{"compound": "LaPt3Ge", "space_group": "P4mm", "method": "DFT (r2SCAN)", "shear modulus μ [GPa]": 54.5, "Young's modulus (Y) [GPa]": 145, "Poisson's ratio": 0.33, "ρ_calc [g cm⁻³]": 13.7, "hydrostatic bulk modulus [GPa]": 141, "universal elastic anisotropy index": 0.04}